Relaxed structures from a DFT study of an O vacancy near the interface of HfO2 on Si(001)

They can include metastable forms and reference structures, such as a clean host or a free molecule. Learned potentials proposed many of the starting structures, and made any amorphous part.

A reaction's end (H6Hf39O89Si104, charge +2), relaxed in r2SCAN:
238
Lattice="10.8885 0 0 0 10.8885 0 -0.3885 -0.5417 31.6355" pbc="T T T"
O 1.329 9.342 0.128
O 1.24 4.131 0.218
Si 7.637 8.335 0.364
Si 0.165 10.474 0.427
Si 5.346 10.652 0.426
Si 2.441 3.047 0.521
Si 0.025 5.164 0.624
Si 7.452 3.139 0.709
Si 5.851 4.942 0.71
Si 2.381 8.204 0.673
Si 1.259 1.3 1.676
Si 9.322 9.446 1.677
Si 6.537 1.296 1.811
Si 9.327 3.999 1.878
Si 3.99 4.087 1.911
Si 6.703 6.763 1.887
Si 3.923 9.461 1.882
Si 1.149 6.723 1.96
Si 8.013 -0.051 3.096
Si 10.739 2.587 3.129
Si 2.56 -0.007 3.176
Si 5.291 8.092 3.224
Si 10.628 8.123 3.189
Si 5.228 2.627 3.261
Si 2.599 5.419 3.261
Si 8.072 5.436 3.27
Si 9.362 1.28 4.52
Si 1.2 3.996 4.522
Si 1.159 9.497 4.509
Si 6.67 9.49 4.521
Si 3.887 1.294 4.621
Si 6.643 4.032 4.552
Si 3.92 6.777 4.62
Si 9.389 6.774 4.644
Si 5.3 -0.065 5.914
Si 10.703 -0.059 5.912
Si 2.534 2.673 5.945
Si 8.015 2.663 5.894
Si 5.283 5.386 5.94
Si 10.767 5.377 5.922
Si 2.524 8.146 5.912
Si 7.995 8.141 5.936
Si 1.167 1.309 7.28
Si 6.65 1.309 7.282
Si 3.91 4.032 7.307
Si 9.374 4.029 7.259
Si 1.21 6.753 7.302
Si 6.64 6.771 7.282
Si 3.914 9.48 7.267
Si 9.357 9.482 7.307
Si 2.555 -0.043 8.614
Si 10.717 2.682 8.642
Si 8.021 5.406 8.608
Si 5.26 8.114 8.636
Si 7.997 -0.047 8.67
Si 5.284 2.665 8.654
Si 2.565 5.4 8.681
Si 10.718 8.11 8.657
Si 3.89 1.303 10.004
Si 9.366 1.334 10.011
Si 1.184 4.027 10.03
Si 6.664 4.064 9.974
Si 9.359 6.737 10.018
Si 3.939 6.76 10.036
Si 1.217 9.484 9.987
Si 6.603 9.472 10.014
Si -0.125 -0.021 11.336
Si 8.021 2.733 11.347
Si 5.229 -0.054 11.378
Si 2.547 2.661 11.392
Si 5.309 5.381 11.377
Si 10.726 5.394 11.404
Si 2.568 8.135 11.367
Si 7.948 8.072 11.355
Si 6.579 1.413 12.628
Si 9.355 9.482 12.58
Si 3.937 4.019 12.727
Si 1.246 6.756 12.728
Si 1.198 1.311 12.795
Si 9.37 4.045 12.797
Si 6.626 6.715 12.805
Si 3.885 9.471 12.795
Si 7.989 0.032 13.807
Si 10.693 8.143 13.952
Si 5.266 2.682 14.14
Si 2.649 5.397 14.105
Si 5.223 8.068 14.147
Si 2.544 -0.04 14.2
Si -0.119 2.713 14.175
Si 7.997 5.357 14.204
Si 6.684 9.584 15.155
Si 9.24 1.309 15.302
Si 9.473 6.758 15.4
Si 1.119 9.412 15.435
Si 1.316 4.078 15.539
Si 3.958 1.294 15.588
Si 6.595 4.008 15.61
Si 3.923 6.712 15.652
Si 8.126 8.335 16.424
Si 10.325 10.595 16.561
Si 0.337 5.867 16.709
Si 1.983 7.614 16.667
Si 5.564 -0.019 16.754
Si 7.685 2.281 16.789
Si 2.919 2.959 16.926
Si 5.148 5.186 17.11
O 9.176 9.482 17.225
O 6.999 7.631 17.333
O 6.646 1.094 17.36
O 4.047 4 17.646
O 10.574 0.434 18.037
H 8.383 2.83 17.982
O 5.014 9.891 17.992
H 2.144 8.049 18.075
O -0.039 5.436 18.231
O 2.376 2.354 18.369
O 5.745 5.746 18.547
Hf 5.959 7.998 18.985
Hf 9.187 10.244 19.304
O 7.674 8.997 19.415
Hf 0.954 1.406 19.455
O 3.898 7.909 19.578
O 1.662 10.316 19.57
Hf 3.675 10.008 19.693
O 10.564 2.871 19.828
O 8.055 0.921 19.914
Hf 10.084 4.892 19.946
O 8.54 6.17 19.864
O 4.268 1.083 19.991
O 5.913 3.003 20.099
Hf 3.875 3.173 20.148
O 10.07 8.769 20.337
Hf 6.783 4.972 20.418
O 2.424 4.579 20.463
O 8.462 3.791 20.633
O 6.465 7.136 20.734
O 5.459 9.77 20.654
O 10.448 0.402 20.774
Hf 6.211 0.931 20.798
O 4.765 5.058 21.037
O 1.998 1.98 21.126
Hf 3.33 6.661 21.125
Hf 8.316 7.856 21.154
Hf 9.181 2.043 21.356
O 0.312 5.315 21.539
Hf 0.833 9.61 21.451
O 1.507 7.677 21.574
O 2.952 10.07 21.656
O 7.605 9.89 21.901
O 7.305 1.952 22.226
Hf 1.635 3.884 22.219
O 3.855 2.939 22.286
O 4.403 7.685 22.338
O 9.134 6.411 22.446
O 6.865 4.951 22.49
O -0.217 2.839 22.616
O 5.191 0.521 22.666
Hf 3.15 0.87 22.717
Hf 5.665 9.149 22.751
O 3.022 5.478 22.922
O 10.252 8.821 22.929
Hf 0.163 6.827 23.006
O 1.089 -0.046 23.153
Hf 4.97 4.553 23.186
O 7.374 7.963 23.258
O 9.217 0.738 23.401
H 1.949 2.243 23.63
Hf 8.581 9.716 23.733
Hf 0.099 1.424 24.045
O 0.882 5.111 24.046
Hf 7.817 5.998 24.004
Hf 6.766 1.5 24.133
O 5.836 3.227 24.406
O 1.674 7.802 24.36
O 6.658 10.376 24.412
O 5.658 5.991 24.518
O 3.234 -0.084 24.561
O 4.914 8.64 24.758
Hf 2.675 6.07 24.95
O 9.966 6.719 24.862
O 3.494 4.167 25.102
O 8.612 4.42 25.171
H 1.629 3.202 25.303
Hf 1.636 9.589 25.357
O 0.695 2.994 25.501
O 5.233 1.328 25.718
O 8.062 1.545 25.733
O 8.816 9.619 25.728
O 0.644 0.46 25.757
Hf 10.566 4.923 25.772
O 7.663 7.022 25.823
Hf 4.746 10.296 25.938
Hf 5.699 7.301 26.095
Hf 4.489 3.044 26.398
O 1.458 5.771 26.539
O 3.727 6.839 26.503
Hf 9.392 7.796 26.599
O 0.314 8.773 26.728
O 3.02 9.497 26.814
Hf 7.906 3.28 26.858
O 6.06 4.205 26.869
O 6.215 9.202 27.049
O 9.939 3.37 27.205
Hf 8.029 -0.137 27.35
O 2.588 2.652 27.371
Hf 0.585 1.779 27.452
O 9.922 6.005 27.503
O 9.846 0.505 27.891
O 4.495 0.278 27.995
O 7.137 1.69 28.016
O 6.181 6.731 28.098
Hf 2.468 6.707 28.176
O 8.906 8.91 28.246
O 1.448 0.22 28.567
O 4.823 2.949 28.723
O 7.961 4.284 28.716
O 3.784 5.263 28.657
Hf -0.082 9.716 28.757
Hf 5.957 4.886 28.884
Hf 3.135 9.926 28.909
Hf 10.176 4.614 29.009
O 1.621 8.473 29.006
O 0.581 2.965 29.105
O 1.296 5.355 29.139
O 4.293 8.307 29.142
O 6.935 -0.467 29.194
Hf 2.597 3.621 29.164
Hf 6.317 8.456 29.209
Hf 5.67 1.156 29.299
O 7.47 7.314 30.457
O 10.206 10.277 30.546
O 4.395 -0.138 30.608
O 2.841 2.398 30.719
H 7.228 2.262 30.845
O 5.433 4.834 30.774
O 9.856 5.129 30.868
H 2.643 6.992 31.14
O 6.053 8.952 31.517

A reaction's end (H6Hf39O89Si104, charge +2), relaxed in r2SCAN under constraints:
238
Lattice="10.8885 0 0 0 10.8885 0 -0.3885 -0.5417 31.6355" pbc="T T T"
O 1.323 9.339 0.133
O 1.225 4.133 0.218
Si 7.635 8.34 0.364
Si 0.169 10.481 0.421
Si 5.348 10.662 0.42
Si 2.432 3.055 0.522
Si 0.015 5.168 0.635
Si 7.448 3.151 0.71
Si 5.84 4.951 0.711
Si 2.381 8.206 0.675
Si 1.256 1.305 1.678
Si 9.321 9.455 1.671
Si 6.535 1.306 1.809
Si 9.32 4.003 1.889
Si 3.983 4.093 1.914
Si 6.699 6.769 1.888
Si 3.922 9.471 1.877
Si 1.148 6.727 1.964
Si 8.011 -0.044 3.093
Si 10.735 2.59 3.133
Si 2.559 0 3.175
Si 5.288 8.101 3.222
Si 10.626 8.132 3.187
Si 5.223 2.634 3.261
Si 2.595 5.425 3.266
Si 8.066 5.444 3.274
Si 9.357 1.285 4.522
Si 1.196 4.001 4.524
Si 1.156 9.504 4.509
Si 6.668 9.498 4.52
Si 3.884 1.3 4.622
Si 6.637 4.04 4.554
Si 3.917 6.785 4.62
Si 9.386 6.784 4.643
Si 5.297 -0.058 5.914
Si 10.7 -0.053 5.913
Si 2.53 2.679 5.947
Si 8.01 2.67 5.894
Si 5.278 5.394 5.941
Si 10.763 5.385 5.922
Si 7.991 8.149 5.936
Si 2.521 8.153 5.912
Si 1.163 1.315 7.282
Si 6.645 1.316 7.283
Si 3.906 4.04 7.308
Si 9.37 4.036 7.258
Si 1.206 6.761 7.302
Si 6.636 6.778 7.283
Si 3.91 9.488 7.267
Si 9.354 9.488 7.308
Si 2.551 -0.036 8.616
Si 10.712 2.69 8.641
Si 8.017 5.413 8.609
Si 5.255 8.121 8.636
Si 7.993 -0.039 8.67
Si 5.28 2.673 8.655
Si 2.561 5.408 8.681
Si 10.714 8.117 8.658
Si 3.886 1.311 10.006
Si 9.361 1.343 10.011
Si 1.179 4.035 10.03
Si 6.66 4.072 9.975
Si 9.355 6.744 10.02
Si 3.935 6.767 10.035
Si 1.214 9.49 9.989
Si 6.599 9.48 10.014
Si -0.13 -0.013 11.334
Si 8.016 2.74 11.348
Si 5.226 -0.046 11.379
Si 2.541 2.669 11.392
Si 5.304 5.388 11.377
Si 10.722 5.4 11.405
Si 2.565 8.141 11.369
Si 7.943 8.08 11.355
Si 6.575 1.42 12.632
Si 9.349 9.492 12.578
Si 3.932 4.026 12.727
Si 1.242 6.761 12.73
Si 1.191 1.32 12.795
Si 9.365 4.051 12.797
Si 6.621 6.723 12.804
Si 3.882 9.479 12.794
Si 7.987 0.041 13.812
Si 10.688 8.153 13.947
Si 5.26 2.69 14.141
Si 2.644 5.4 14.109
Si 5.221 8.077 14.147
Si 2.539 -0.032 14.195
Si -0.127 2.718 14.179
Si 7.99 5.363 14.202
Si 6.682 9.593 15.159
Si 9.235 1.315 15.314
Si 9.468 6.768 15.392
Si 1.115 9.422 15.429
Si 1.311 4.077 15.544
Si 3.947 1.303 15.586
Si 6.589 4.016 15.61
Si 3.919 6.721 15.649
Si 8.126 8.342 16.425
Si 10.33 -0.284 16.569
Si 5.551 -0.009 16.749
Si 0.334 5.878 16.694
Si 1.979 7.625 16.66
Si 7.673 2.288 16.793
Si 2.913 2.96 16.94
Si 5.136 5.191 17.105
O 9.185 9.483 17.232
O 6.997 7.633 17.329
O 6.628 1.105 17.366
O 4.035 4.011 17.634
H 8.369 2.838 17.987
O 4.99 9.904 17.989
O 10.592 0.432 18.051
H 2.13 8.063 18.07
O -0.049 5.449 18.218
O 2.391 2.348 18.395
O 5.731 5.75 18.543
Hf 5.947 7.993 18.976
Hf 9.2 10.226 19.311
O 7.674 8.989 19.406
Hf 0.965 1.404 19.48
O 3.882 7.894 19.576
O 1.659 10.322 19.612
Hf 3.665 9.98 19.687
O 10.583 2.882 19.846
O 8.068 0.909 19.898
Hf 10.067 4.899 19.921
O 8.521 6.164 19.862
O 4.234 1.059 20.073
O 5.898 2.979 20.082
Hf 3.87 3.16 20.2
Hf 6.764 4.958 20.415
O 10.058 8.77 20.394
O 2.416 4.593 20.463
O 8.458 3.781 20.6
O 5.454 9.74 20.631
O 6.44 7.124 20.718
O 10.441 0.402 20.779
Hf 6.22 0.899 20.786
O 4.759 5.027 21.054
Hf 3.319 6.649 21.134
Hf 8.281 7.845 21.146
O 1.992 2.002 21.173
Hf 9.177 2.042 21.331
O 0.275 5.318 21.533
Hf 0.821 9.631 21.504
O 1.5 7.68 21.587
O 2.969 10.017 21.677
O 7.586 9.869 21.902
O 7.297 1.95 22.179
Hf 1.591 3.934 22.195
O 3.848 2.915 22.34
O 4.407 7.654 22.343
O 6.89 4.976 22.47
O 9.145 6.464 22.455
O -0.184 2.755 22.648
O 5.22 0.471 22.654
Hf 3.194 0.813 22.683
Hf 5.648 9.129 22.752
O 3.006 5.459 22.919
Hf 0.168 6.841 23.033
O 10.313 8.873 23.015
O 1.105 0.109 23.113
Hf 5.002 4.54 23.221
O 7.355 7.95 23.253
O 9.071 0.704 23.415
Hf 8.544 9.639 23.767
H 2.244 2.482 24.003
O 0.877 5.073 24.031
Hf 7.836 5.986 24.025
Hf -0.099 1.371 24.131
Hf 6.84 1.484 24.119
O 5.982 3.236 24.347
O 1.691 7.774 24.364
O 3.252 -0.094 24.534
O 5.722 6 24.517
O 6.651 10.361 24.452
H 1.704 2.728 24.566
O 4.911 8.633 24.753
O 9.981 6.687 24.871
Hf 2.663 6.025 24.962
O 3.667 4.232 25.091
O 8.604 4.421 25.196
Hf 1.678 9.553 25.382
O 0.423 2.873 25.458
O 0.667 0.382 25.749
O 5.244 1.359 25.667
O 8.13 1.55 25.734
O 8.86 9.622 25.738
Hf -0.308 4.835 25.768
O 7.679 7.064 25.816
Hf 4.793 10.312 25.917
Hf 5.7 7.299 26.096
Hf 4.475 3.028 26.435
O 1.463 5.701 26.546
O 3.713 6.847 26.492
Hf 9.428 7.763 26.617
O 0.359 8.721 26.744
O 3.07 9.496 26.81
Hf 7.891 3.286 26.875
O 6.045 4.201 26.879
O 6.225 9.205 27.045
O 2.575 2.684 27.333
O 9.902 3.391 27.287
Hf 8.057 -0.144 27.355
Hf 0.566 1.819 27.376
O 9.93 5.99 27.515
O 9.863 0.518 27.88
O 4.516 0.305 27.969
O 7.131 1.681 27.994
O 6.181 6.735 28.091
Hf 2.457 6.705 28.172
O 8.936 8.918 28.242
O 1.472 0.229 28.523
O 3.771 5.269 28.649
O 4.81 2.948 28.729
O 7.925 4.292 28.736
Hf -0.05 9.74 28.748
Hf 5.946 4.895 28.89
Hf 3.151 9.943 28.889
Hf 10.184 4.623 29.028
O 1.647 8.488 29.014
O 0.599 2.967 29.08
O 4.311 8.325 29.147
O 6.948 -0.465 29.195
Hf 2.583 3.62 29.159
O 1.292 5.369 29.166
Hf 6.323 8.46 29.207
Hf 5.682 1.158 29.297
O 7.465 7.313 30.459
O 10.231 10.294 30.537
O 4.407 -0.123 30.598
O 2.833 2.408 30.722
H 7.232 2.277 30.846
O 5.405 4.846 30.778
O 9.834 5.133 30.889
H 2.646 6.994 31.145
O 6.057 8.962 31.519

A reaction's end (H6Hf39O89Si104, charge +2), relaxed in r2SCAN:
238
Lattice="10.8885 0 0 0 10.8885 0 -0.3885 -0.5417 31.6355" pbc="T T T"
O 1.317 9.342 0.137
O 1.227 4.158 0.225
Si 7.64 8.351 0.379
Si 0.158 10.479 0.422
Si 5.352 10.678 0.416
Si 2.407 3.052 0.553
Si -0.003 5.175 0.642
Si 7.441 3.164 0.713
Si 5.832 4.966 0.715
Si 2.379 8.21 0.673
Si 1.235 1.303 1.692
Si 9.32 9.46 1.688
Si 6.534 1.316 1.815
Si 9.314 4.003 1.901
Si 3.978 4.096 1.919
Si 6.697 6.776 1.897
Si 3.922 9.478 1.87
Si 1.141 6.734 1.963
Si 8.008 -0.036 3.099
Si 10.723 2.59 3.147
Si 2.557 0 3.175
Si 5.281 8.108 3.223
Si 10.626 8.135 3.195
Si 5.222 2.64 3.266
Si 2.588 5.43 3.266
Si 8.062 5.448 3.281
Si 9.351 1.284 4.535
Si 1.193 4.002 4.526
Si 1.158 9.505 4.513
Si 6.665 9.5 4.521
Si 3.882 1.301 4.621
Si 6.635 4.042 4.56
Si 3.913 6.787 4.62
Si 9.386 6.784 4.647
Si 5.294 -0.058 5.914
Si 10.7 -0.055 5.916
Si 2.528 2.678 5.945
Si 8.006 2.67 5.901
Si 5.274 5.395 5.942
Si 10.761 5.383 5.925
Si 7.989 8.149 5.936
Si 2.52 8.152 5.915
Si 1.164 1.314 7.281
Si 6.643 1.312 7.285
Si 3.905 4.036 7.306
Si 9.37 4.033 7.26
Si 1.206 6.757 7.303
Si 6.636 6.776 7.281
Si 3.912 9.485 7.267
Si 9.354 9.484 7.308
Si 2.552 -0.04 8.612
Si 10.713 2.684 8.64
Si 8.016 5.41 8.607
Si 5.257 8.117 8.635
Si 7.992 -0.045 8.669
Si 5.278 2.667 8.654
Si 2.56 5.401 8.68
Si 10.713 8.111 8.657
Si 3.888 1.302 10.004
Si 9.364 1.334 10.008
Si 1.179 4.028 10.028
Si 6.661 4.064 9.97
Si 9.355 6.737 10.018
Si 3.938 6.759 10.031
Si 1.216 9.485 9.982
Si 6.603 9.471 10.014
Si -0.129 -0.025 11.33
Si 8.018 2.732 11.342
Si 5.228 -0.058 11.376
Si 2.542 2.659 11.386
Si 5.309 5.38 11.372
Si 10.721 5.392 11.401
Si 2.568 8.133 11.358
Si 7.946 8.071 11.356
Si 6.584 1.405 12.624
Si 9.357 9.478 12.579
Si 3.937 4.015 12.715
Si 1.242 6.758 12.717
Si 1.194 1.306 12.786
Si 9.363 4.042 12.792
Si 6.625 6.71 12.804
Si 3.888 9.459 12.789
Si 7.994 0.026 13.808
Si 10.694 8.137 13.952
Si 5.266 2.676 14.124
Si 2.648 5.398 14.083
Si 2.539 -0.055 14.181
Si -0.13 2.703 14.164
Si 7.995 5.355 14.206
Si 5.226 8.059 14.15
Si 6.694 9.573 15.155
Si 9.243 1.3 15.308
Si 9.477 6.752 15.402
Si 1.124 9.405 15.432
Si 1.301 4.09 15.505
Si 3.964 1.27 15.554
Si 6.595 3.99 15.603
Si 3.913 6.696 15.646
Si 8.134 8.328 16.433
Si 10.344 10.597 16.567
Si 5.564 -0.034 16.744
Si 0.339 5.863 16.715
Si 1.985 7.609 16.671
Si 7.683 2.268 16.791
Si 2.886 2.926 16.845
Si 5.149 5.172 17.096
O 9.193 9.481 17.225
O 7.011 7.602 17.333
O 6.633 1.087 17.357
O 4.04 3.941 17.663
O 10.608 0.436 18.041
H 8.377 2.821 17.982
O 5.012 9.858 17.961
H 2.155 8.04 18.078
O -0.021 5.419 18.236
O 2.341 2.344 18.3
O 5.713 5.718 18.543
Hf 5.965 8.008 18.977
Hf 9.209 10.233 19.302
O 7.69 8.995 19.399
Hf 0.978 1.392 19.49
O 3.906 7.893 19.583
O 1.668 10.31 19.579
Hf 3.677 9.993 19.678
O 4.285 1.094 19.831
O 10.615 2.874 19.836
Hf 3.875 3.193 19.811
O 8.075 0.911 19.878
O 8.557 6.168 19.858
O 5.885 2.999 20.045
Hf 10.099 4.893 19.959
Hf 6.805 4.976 20.406
O 10.078 8.765 20.356
O 2.501 4.541 20.467
O 8.472 3.775 20.59
O 5.468 9.776 20.62
Hf 6.205 0.933 20.731
O 6.474 7.129 20.697
O 10.476 0.406 20.775
O 2.192 2.044 21.091
O 4.795 4.982 21.078
Hf 3.363 6.648 21.16
Hf 8.322 7.853 21.16
Hf 9.188 2.027 21.352
O 0.369 5.318 21.524
Hf 0.844 9.588 21.476
O 1.547 7.67 21.597
O 2.985 10.046 21.638
O 7.609 9.899 21.886
O 7.295 1.953 22.139
Hf 1.644 3.868 22.221
O 4.48 7.657 22.337
O 6.963 5.082 22.443
O 9.192 6.435 22.428
O 5.17 0.553 22.6
O -0.186 2.813 22.559
Hf 5.687 9.18 22.749
Hf 3.1 0.796 22.779
O 3.739 2.95 22.884
O 3.045 5.484 22.951
Hf 0.204 6.811 23.031
O 10.272 8.823 22.953
O 1.104 -0.071 23.134
Hf 5.122 4.68 23.209
O 7.406 7.989 23.243
O 9.171 0.787 23.386
H 1.853 2.163 23.661
Hf 8.603 9.746 23.73
H 3.584 3.118 23.858
O 0.885 5.048 24.047
Hf 7.902 6.056 24.038
Hf 0.091 1.461 24.101
Hf 6.798 1.545 24.074
O 6.113 3.346 24.261
O 1.684 7.741 24.388
O 6.637 10.401 24.398
O 5.731 6.052 24.531
O 3.248 -0.142 24.556
O 4.925 8.665 24.756
O 9.96 6.68 24.854
Hf 2.656 5.976 24.985
O 3.635 4.149 25.171
O 8.584 4.448 25.202
Hf 1.669 9.541 25.383
O 0.363 2.872 25.499
O 5.147 1.441 25.577
O 8.021 1.544 25.738
O 8.848 9.634 25.713
O 0.686 0.386 25.752
Hf 10.553 4.812 25.777
O 7.66 7.089 25.835
Hf 4.803 10.354 25.904
Hf 5.68 7.341 26.115
O 3.694 6.835 26.501
Hf 4.376 2.97 26.593
O 1.429 5.688 26.563
Hf 9.413 7.781 26.607
Hf 7.817 3.304 26.837
O 0.356 8.717 26.757
O 3.09 9.507 26.811
O 5.957 4.188 26.893
O 6.227 9.253 27.037
Hf 8.029 -0.12 27.332
O 9.817 3.392 27.304
Hf 0.5 1.833 27.373
O 2.492 2.695 27.435
O 9.894 6.001 27.508
O 4.497 0.391 27.94
O 9.836 0.512 27.874
O 7.1 1.705 28
O 6.148 6.76 28.101
Hf 2.377 6.686 28.164
O 8.907 8.919 28.231
O 1.445 0.232 28.529
O 7.861 4.324 28.726
O 3.69 5.267 28.681
Hf -0.06 9.745 28.746
O 4.778 2.967 28.802
Hf 5.888 4.917 28.893
Hf 3.152 9.96 28.861
Hf 10.075 4.632 29.028
O 1.659 8.497 29.013
O 0.498 2.982 29.106
O 6.945 -0.436 29.197
Hf 2.46 3.644 29.239
O 1.203 5.392 29.191
O 4.366 8.413 29.188
Hf 6.365 8.484 29.218
Hf 5.674 1.178 29.319
O 7.489 7.33 30.477
O 10.213 10.284 30.539
O 4.416 -0.082 30.609
O 2.782 2.383 30.746
O 5.39 4.889 30.793
H 7.236 2.288 30.853
O 9.781 5.122 30.91
H 2.64 6.997 31.144
O 6.075 8.984 31.531

A reaction's end (H6Hf39O89Si104, charge +2), relaxed in r2SCAN:
238
Lattice="10.8885 0 0 0 10.8885 0 -0.3885 -0.5417 31.6355" pbc="T T T"
O 1.33 9.344 0.127
O 1.24 4.132 0.218
Si 7.637 8.336 0.364
Si 0.165 10.474 0.426
Si 5.346 10.653 0.425
Si 2.441 3.047 0.521
Si 0.025 5.165 0.623
Si 7.453 3.141 0.708
Si 5.851 4.943 0.71
Si 2.382 8.205 0.673
Si 1.259 1.3 1.675
Si 9.322 9.447 1.677
Si 6.538 1.298 1.81
Si 9.327 4.001 1.879
Si 3.99 4.088 1.911
Si 6.703 6.764 1.887
Si 3.923 9.463 1.882
Si 1.149 6.724 1.959
Si 8.013 -0.05 3.095
Si 10.739 2.588 3.129
Si 2.561 -0.006 3.175
Si 5.291 8.093 3.224
Si 10.629 8.124 3.189
Si 5.228 2.628 3.26
Si 2.599 5.42 3.261
Si 8.073 5.438 3.27
Si 9.362 1.282 4.52
Si 1.201 3.997 4.521
Si 1.159 9.498 4.509
Si 6.671 9.491 4.521
Si 3.887 1.295 4.62
Si 6.643 4.034 4.552
Si 3.92 6.778 4.619
Si 9.39 6.776 4.644
Si 5.3 -0.064 5.914
Si 10.703 -0.058 5.911
Si 2.534 2.674 5.945
Si 8.015 2.664 5.894
Si 5.283 5.387 5.94
Si 10.768 5.378 5.922
Si 2.524 8.147 5.912
Si 7.995 8.143 5.936
Si 1.167 1.31 7.28
Si 6.65 1.31 7.282
Si 3.91 4.033 7.307
Si 9.375 4.03 7.258
Si 1.21 6.755 7.302
Si 6.64 6.772 7.282
Si 3.914 9.481 7.267
Si 9.357 9.483 7.307
Si 2.555 -0.042 8.614
Si 10.717 2.683 8.641
Si 8.021 5.407 8.607
Si 5.259 8.115 8.636
Si 7.997 -0.045 8.67
Si 5.284 2.666 8.654
Si 2.565 5.402 8.681
Si 10.718 8.111 8.657
Si 3.89 1.304 10.004
Si 9.367 1.335 10.011
Si 1.184 4.028 10.03
Si 6.664 4.065 9.974
Si 9.359 6.738 10.018
Si 3.94 6.761 10.036
Si 1.218 9.485 9.987
Si 6.603 9.473 10.014
Si -0.125 -0.021 11.335
Si 8.021 2.734 11.347
Si 5.228 -0.054 11.378
Si 2.547 2.662 11.392
Si 5.309 5.381 11.377
Si 10.726 5.394 11.404
Si 2.568 8.136 11.367
Si 7.948 8.072 11.355
Si 6.579 1.413 12.628
Si 9.355 9.483 12.58
Si 3.937 4.019 12.727
Si 1.245 6.756 12.728
Si 1.198 1.312 12.795
Si 9.37 4.045 12.797
Si 6.626 6.715 12.805
Si 3.885 9.472 12.795
Si 7.989 0.033 13.807
Si 10.692 8.143 13.952
Si 5.266 2.682 14.14
Si 2.649 5.397 14.105
Si 5.223 8.068 14.147
Si 2.544 -0.04 14.2
Si -0.119 2.713 14.175
Si 7.996 5.357 14.204
Si 6.684 9.584 15.155
Si 9.24 1.309 15.303
Si 9.473 6.758 15.4
Si 1.119 9.412 15.435
Si 1.316 4.077 15.538
Si 3.958 1.294 15.588
Si 6.595 4.008 15.61
Si 3.922 6.711 15.652
Si 8.125 8.335 16.424
Si 10.325 10.595 16.561
Si 0.337 5.867 16.708
Si 1.982 7.614 16.667
Si 5.564 -0.019 16.754
Si 7.685 2.281 16.789
Si 2.919 2.958 16.926
Si 5.147 5.185 17.11
O 9.176 9.482 17.225
O 6.999 7.631 17.333
O 6.646 1.094 17.36
O 4.047 4 17.646
O 10.574 0.434 18.037
H 8.382 2.831 17.982
O 5.014 9.891 17.992
H 2.142 8.047 18.076
O -0.039 5.435 18.23
O 2.376 2.353 18.369
O 5.745 5.745 18.546
Hf 5.959 7.998 18.985
Hf 9.187 10.243 19.304
O 7.674 8.996 19.414
Hf 0.954 1.404 19.455
O 3.898 7.908 19.578
O 1.662 10.315 19.57
Hf 3.675 10.007 19.693
O 10.563 2.87 19.828
O 8.055 0.921 19.914
Hf 10.084 4.891 19.945
O 8.54 6.169 19.863
O 4.268 1.082 19.991
O 5.913 3.002 20.098
Hf 3.875 3.172 20.148
O 10.07 8.767 20.336
Hf 6.782 4.971 20.418
O 2.424 4.578 20.463
O 8.462 3.791 20.633
O 6.465 7.135 20.734
O 5.458 9.769 20.654
O 10.448 0.4 20.774
Hf 6.211 0.93 20.797
O 4.765 5.057 21.037
O 1.998 1.978 21.126
Hf 3.329 6.66 21.125
Hf 8.316 7.854 21.153
Hf 9.18 2.042 21.356
O 0.312 5.314 21.539
Hf 0.833 9.609 21.45
O 1.506 7.676 21.574
O 2.952 10.069 21.656
O 7.605 9.89 21.901
O 7.304 1.951 22.225
Hf 1.635 3.883 22.218
O 3.854 2.937 22.286
O 4.402 7.684 22.338
O 9.133 6.409 22.445
O 6.864 4.949 22.49
O -0.217 2.837 22.616
O 5.19 0.52 22.666
Hf 3.15 0.868 22.716
Hf 5.665 9.147 22.751
O 3.022 5.476 22.921
O 10.251 8.819 22.927
Hf 0.163 6.825 23.005
O 1.088 -0.048 23.153
Hf 4.969 4.551 23.186
O 7.374 7.962 23.258
O 9.216 0.737 23.4
H 1.949 2.241 23.631
Hf 8.581 9.716 23.733
Hf 0.099 1.422 24.044
O 0.882 5.109 24.045
Hf 7.816 5.996 24.004
Hf 6.764 1.498 24.132
O 5.836 3.226 24.406
O 1.673 7.801 24.36
O 6.657 10.374 24.411
O 5.658 5.99 24.518
O 3.233 -0.087 24.56
O 4.914 8.638 24.758
Hf 2.674 6.069 24.949
O 9.965 6.718 24.862
O 3.494 4.166 25.102
O 8.611 4.418 25.17
H 1.627 3.199 25.302
Hf 1.635 9.587 25.356
O 0.693 2.992 25.5
O 5.231 1.326 25.717
O 8.06 1.543 25.732
O 8.815 9.618 25.727
O 0.643 0.459 25.756
Hf 10.565 4.922 25.771
O 7.662 7.021 25.822
Hf 4.744 10.294 25.938
Hf 5.698 7.299 26.095
Hf 4.487 3.042 26.398
O 1.457 5.769 26.538
O 3.726 6.837 26.503
Hf 9.391 7.794 26.598
O 0.313 8.772 26.728
O 3.019 9.495 26.813
Hf 7.904 3.278 26.857
O 6.059 4.204 26.869
O 6.214 9.201 27.049
O 9.938 3.369 27.204
Hf 8.028 -0.138 27.349
O 2.586 2.651 27.369
Hf 0.583 1.778 27.452
O 9.921 6.003 27.502
O 9.844 0.504 27.89
O 4.493 0.277 27.994
O 7.135 1.689 28.015
O 6.18 6.73 28.098
Hf 2.466 6.706 28.175
O 8.904 8.909 28.246
O 1.447 0.219 28.567
O 4.821 2.948 28.722
O 7.96 4.283 28.715
O 3.783 5.262 28.658
Hf -0.084 9.714 28.756
Hf 5.956 4.884 28.883
Hf 3.134 9.924 28.908
Hf 10.174 4.612 29.008
O 1.62 8.472 29.005
O 0.579 2.963 29.105
O 1.295 5.353 29.138
O 4.293 8.307 29.142
O 6.934 -0.468 29.193
Hf 2.595 3.62 29.163
Hf 6.317 8.455 29.209
Hf 5.669 1.154 29.298
O 7.47 7.314 30.457
O 10.205 10.277 30.545
O 4.394 -0.138 30.607
O 2.84 2.398 30.719
H 7.233 2.269 30.845
O 5.433 4.835 30.774
O 9.856 5.128 30.868
H 2.644 6.993 31.14
O 6.053 8.952 31.517
